Computed values

| formula | symmetry | method | bulk modulus [GPa] |
|---|---|---|---|
| CrMnB3 | Cmcm | r2SCAN | 188 |
| SrLaCuSe3 | Pnma | r2SCAN | 56 |